Task: estimate the r2SCAN+U and HSE06 result for Ni(NO₃)₂ in Pa-3, #205.
Answer: static dielectric constant ε_0 4.8